Simulation summary

When CdMn2TiO6 in R3 is calculated with r2SCAN+U, the minimum Mn–O interatomic distance is 1.90 Å, the minimum Ti–O interatomic distance is 1.92 Å and the minimum Cd–O interatomic distance is 2.19 Å. We ran DFT-r2SCAN on Ce4PaO10 in I4/mmm and found that its minimum Ce–O interatomic distance is 2.31 Å and its minimum Pa–O interatomic distance is 2.31 Å. We ran r2SCAN+U+rVV10 on Cu(OH)F in #14 and found that its minimum O–H interatomic distance is 0.99 Å, its minimum H–F interatomic distance is 1.59 Å and its minimum Cu–F interatomic distance is 1.95 Å. We ran DFT-r2SCAN on Mg4Ag3Ga4 in C2/m and found that its first-neighbor distance r(Ga–Ga) is 2.54 Å, its minimum Ag–Ga interatomic distance is 2.59 Å, its minimum Mg–Ga interatomic distance is 2.93 Å and its minimum Mg–Ag interatomic distance is 2.95 Å. We ran r2SCAN+rVV10 on LaIrI in #164 and found that its first-neighbor distance r(Ir–Ir) is 2.52 Å, its minimum La–Ir interatomic distance is 3.14 Å and its minimum La–I interatomic distance is 3.33 Å. When Ba2YNpS6 in P21/c is calculated with r2SCAN+rVV10, the minimum Np–S interatomic distance is 2.59 Å, the minimum Y–S interatomic distance is 2.69 Å and the minimum Ba–S interatomic distance is 3.15 Å. We ran DFT-r2SCAN on Ti<sub>3</sub>Co<sub>2</sub>Au in #123 and found that its minimum Ti–Co interatomic distance is 2.56 Å and its minimum Ti–Au interatomic distance is 2.87 Å. When Mg<sub>4</sub>AgGa<sub>2</sub> in #65 is calculated with DFT-r2SCAN, the minimum Mg–Ag interatomic distance is 2.84 Å and the minimum Mg–Ga interatomic distance is 2.84 Å. We ran DFT-r2SCAN on Sr<sub>2</sub>Pd<sub>2</sub>In in #43 and found that its minimum Pd–In interatomic distance is 2.70 Å and its minimum Sr–Pd interatomic distance is 3.22 Å. When Sr<sub>2</sub>Pt<sub>3</sub>GaAl<sub>4</sub> in #115 is calculated with DFT-r2SCAN, the minimum Pt–Al interatomic distance is 2.55 Å, the minimum Ga–Al interatomic distance is 2.58 Å and the minimum Sr–Al interatomic distance is 3.30 Å. When Ag<sub>3</sub>Zn<sub>2</sub>Al in #65 is calculated with DFT-r2SCAN, the minimum Ag–Zn interatomic distance is 2.72 Å and the minimum Ag–Al interatomic distance is 2.74 Å. When Cs<sub>3</sub>Y<sub>3</sub>ZrSe<sub>8</sub> in #166 is calculated with r2SCAN+rVV10, the minimum Zr–Se interatomic distance is 2.74 Å, the minimum Y–Se interatomic distance is 2.85 Å and the minimum Cs–Se interatomic distance is 3.56 Å. We ran DFT-r2SCAN on Ca<sub>2</sub>PdCu<sub>4</sub>Ge<sub>3</sub> in #115 and found that its minimum Cu–Ge interatomic distance is 2.36 Å, its minimum Pd–Cu interatomic distance is 2.50 Å and its minimum Ca–Cu interatomic distance is 3.12 Å. When C32H32Br2N4Pd in P-1 is calculated with r2SCAN+rVV10, the minimum N–H interatomic distance is 1.02 Å, the minimum H–C interatomic distance is 1.08 Å, the minimum N–C interatomic distance is 1.31 Å, the first-neighbor distance r(C–C) is 1.38 Å, the minimum N–Pd interatomic distance is 2.01 Å and the minimum Pd–Br interatomic distance is 2.45 Å. When Na2Mg5(PO4)4 in P-1 is calculated with DFT-r2SCAN, the minimum P–O interatomic distance is 1.50 Å, the minimum Mg–O interatomic distance is 1.91 Å and the minimum Na–O interatomic distance is 2.40 Å. We ran DFT-r2SCAN on SrAl<sub>3</sub>AmO<sub>7</sub> in #35 and found that its minimum Al–O interatomic distance is 1.73 Å, its minimum Am–O interatomic distance is 2.32 Å and its minimum Sr–O interatomic distance is 2.55 Å. We ran DFT-r2SCAN on CaLaPd<sub>2</sub>Al<sub>4</sub> in #38 and found that its minimum Pd–Al interatomic distance is 2.55 Å, its minimum Ca–Pd interatomic distance is 2.97 Å and its minimum La–Pd interatomic distance is 2.99 Å. When ScNi<sub>2</sub>Ga<sub>2</sub> in #139 is calculated with DFT-r2SCAN, the minimum Ni–Ga interatomic distance is 2.29 Å and the minimum Sc–Ni interatomic distance is 2.92 Å. We ran DFT-r2SCAN on AgGe13Si17P in Pm and found that its minimum Si–P interatomic distance is 2.20 Å, its minimum Ge–P interatomic distance is 2.32 Å, its first-neighbor distance r(Si–Si) is 2.34 Å, its minimum Ge–Si interatomic distance is 2.38 Å and its minimum Ag–Si interatomic distance is 2.40 Å. We ran DFT-r2SCAN on KNaAmTaO<sub>5</sub> in #129 and found that its minimum Ta–O interatomic distance is 1.84 Å, its minimum Na–O interatomic distance is 2.27 Å, its minimum Am–O interatomic distance is 2.47 Å and its minimum K–O interatomic distance is 2.87 Å. We ran DFT-r2SCAN on La<sub>4</sub>InGa<sub>3</sub> in #166 and found that its minimum La–Ga interatomic distance is 3.18 Å and its minimum La–In interatomic distance is 3.35 Å. When K<sub>3</sub>AuGe<sub>4</sub> in #59 is calculated with DFT-r2SCAN, the first-neighbor distance r(Ge–Ge) is 2.54 Å, the minimum Au–Ge interatomic distance is 2.60 Å and the minimum K–Au interatomic distance is 3.27 Å. When KCd(NO<sub>2</sub>)<sub>3</sub> in #146 is calculated with DFT-r2SCAN, the minimum N–O interatomic distance is 1.24 Å, the minimum Cd–O interatomic distance is 2.43 Å and the minimum K–O interatomic distance is 2.95 Å. We ran DFT-r2SCAN on NdMnAsO in #129 and found that its minimum Nd–O interatomic distance is 2.34 Å and its minimum Mn–As interatomic distance is 2.54 Å.